Calculated properties

According to r²SCAN, a (001) film of nickel germanide (NiGe) (about 12 Å thick) has a work function of 4.5 eV. At the LDA level, a sheet of CdI2-type platinum dioxide (2 layers) shows an electron affinity of 5.8 eV. At the PBE level, SrMgSeTe (space group R3m, rhombohedral) shows a calculated band gap of 1.8 eV. According to SCAN, a (010) film of YScInN₃ (about 7 Å thick (on the ordered crystal's own axes)) has an ionization potential of 4.0 eV.